Calculations on a Ga atom (bonded to 4 O; 3.95 Å from the defect) at an O vacancy holding two H (charge 0; as two H on metals; the missing O was bonded to 2 In, 1 Ga and 1 Zn; nearest metals Zn at 1.9 Å, Ga at 2.1 Å, In at 2.5 Å, In at 3.1 Å and In at 3.6 Å) in a-InGaZnO (In:Ga:Zn = 3:2:1) with DFT (r2SCAN) (remark: not checked against measurements; a learned potential made the glass; with the core hole its sign may differ) yield a Ga 1s binding energy shift in the initial-state approximation, relative to the Ga mean in the pristine film of -0.37 eV and a defect-induced initial-state shift in the Ga 1s binding energy of the same atom of -0.20 eV.
With rev-vdW-DF2, we obtain for the reaction between surface-bound MoCl2 and one hydrogen adatom that leaves MoCl and HCl adsorbed on the Si-terminated (10-11) face of hexagonal MoSi2 (remark: this method missed its lab check; a bond is so stretched that an adsorbate may be little more than its pieces; the saddle is only one stage's, and another may be higher; the path may not begin at the reactant's pose; DFT didn't follow the whole path) an ETS − EIS, with the reactants adsorbed separately as the initial state of 1.23 eV.
Calculations on the 8-formula-unit CaTiO3 perovskite supercell with 6 La substituted for Ca and 6 Al for Ti (single SQS, relaxed to zero stress) with DFT-PBEsol (remark: not checked against measurements) yield a relative energy ΔE referenced to 0.25 perovskite CaTiO3 and 0.75 perovskite LaAlO3 of 53.7 meV per formula unit.
Calculations on the 12-formula-unit anatase TiO2 cell containing 2 Sc_Ti and 1 oxygen vacancy (V_O) (lowest in energy of the arrangements tried, cell shape and volume relaxed, space group P1, parent anatase cell axes with a ≤ b) with DFT-PBEsol (remark: the same calculation in PBEsol on the r2SCAN+rVV10 structure missed its lab check) yield a high-frequency dielectric constant along a of 5.95, an optical dielectric constant along the b axis of 5.41 and a high-frequency dielectric constant along c of 5.48.
Calculations on a C atom (bonded to 2 H and C, and to N of the surface) of intact adsorbed C2H4 on bare (10-10) face of AlN (coverage 1.08 × 10¹⁴ cm⁻²) with HSE06 ΔSCF on r2SCAN+rVV10 geometries (remark: not checked against measurements) yield a C 1s binding energy minus that of C bonded to 2 H and C in gaseous C2H4 of -0.79 eV.
Calculations on substitutionally doped TiO2 (α-PbO2 prototype, 8 formula units) with V occupying 1 of the Ti sites and N occupying 1 of the O sites (most stable of the configurations tested, unstressed) with DFT (LDA) (remark: the same calculation in r2SCAN+rVV10 missed its lab check; these methods wrongly put other TiO2 phases below rutile; the α-PbO2-type cell's phonons weren't tested) yield an energy relative to rutile of -21.3 meV per formula unit.
With r2SCAN ΔSCF, we obtain for an O atom (neighbours Ga at 1.82 Å (which has 4 O), In at 2.09 Å (5 O), In at 2.13 Å (5 O); 2.74 Å from the defect) at an O vacancy (charge +2; the missing O was bonded to 1 In and 2 Ga; nearest metals In at 2.2 Å, Ga at 3.0 Å, Ga at 3.0 Å, Zn at 3.1 Å and Ga at 3.4 Å) in a-InGaZnO (In:Ga:Zn = 1:1:2) (remark: not checked against measurements; a learned potential made the glass; without the cell's charged background, about 0.2 eV higher per unit of positive charge) an O 1s binding energy relative to the average for oxygen in the defect-free film of 0.03 eV.
With DFT (r2SCAN), we obtain for YMg4Cu (Cmmm) (at the r2SCAN equilibrium geometry, lattice constants ordered c < a < b) a Sharvin conductance per unit area through the (001) plane of 0.463 ×10¹⁵ S/m², a Sharvin conductance per unit area through the (100) plane of 0.303 ×10¹⁵ S/m², a Sharvin conductance per unit area through the (010) plane of 0.273 ×10¹⁵ S/m², a Sharvin conductance per unit area through the (110) plane of 0.298 ×10¹⁵ S/m², a Sharvin conductance per unit area through the (101) plane of 0.469 ×10¹⁵ S/m² and a Sharvin conductance per unit area through the (011) plane of 0.463 ×10¹⁵ S/m².
Calculations on the reaction Ru(dmbd)(CO)2* + H2 → Ru(dmbd)(CO)2(H2) (which leaves the surface) on a-Al2O3 with 7.2 OH groups per nm² after chemisorption of Ru(DMBD)(CO)3 as Ru(DMBD)(CO)2* with loss of CO (1.11 nm² slab cell, gas phase at 10 Pa) with transition-state theory on rev-vdW-DF2//r2SCAN+rVV10 (remark: not checked against measurements; one patch of a glass that a learned potential made; the slab has a lower form) yield a log10(r_net / s⁻¹) per site at 150 °C, competing reactions neglected of -4.1, a log10(r_net / s⁻¹) per site at 250 °C, competing reactions neglected of -2.5, a log10(r_net / s⁻¹) per site at 350 °C, competing reactions neglected of -1.4 and a log10(r_net / s⁻¹) per site at 450 °C, competing reactions neglected of -0.6.
Calculations on the reaction Co(acac)3(g) + 15/2 H2(g) → Co(s) + 6 CO(g) + 9 CH4(g) (acac: acetylacetonate) with r2SCAN+rVV10//rev-vdW-DF2 (remark: this method missed its lab check, putting depositions too far uphill) yield an electronic energy of reaction of 0.74 eV, a reaction Gibbs energy at 200 °C with all gaseous species at partial pressures of 1 bar of -4.43 eV, a reaction Gibbs energy at 300 °C with all gaseous species at partial pressures of 1 bar of -5.58 eV and a reaction Gibbs energy at 400 °C with all gaseous species at partial pressures of 1 bar of -6.68 eV.
Calculations on the reaction O-H* + HfCpCl3 → O-Hf(C5H5)Cl2* + HCl (HfCpCl3 = trichloro(cyclopentadienyl)hafnium) at a full inhibitor layer of acetic acid (bound by AcOH + OH* → C2H3O2* + H2O; 3.4 per nm²) on a-SiO2 (4.1 OH/nm²) (1.45 nm² periodic slab model) with ωB97M-V//r2SCAN+rVV10 (remark: not checked against measurements; an unconfirmed saddle; one patch of a glass that a learned potential made; the slab has a lower form) yield a transition-state energy relative to the separated reactants of 0.48 eV, a transition-state energy relative to the adsorbed state of 1.49 eV and a ΔETS, inhibited minus uninhibited surface, each at its best site of 0.83 eV.
Calculations on near-surface diffusion of atomic O into the Ir(111) slab (1.7 × 10¹⁴ O atoms/cm², from the preferred adsorption site to the preferred site up to 2.15 Å below the surface) with r2SCAN+rVV10 on rescaled rev-vdW-DF2 geometries yield an overall classical barrier height (ZPE excluded) of 3.06 eV.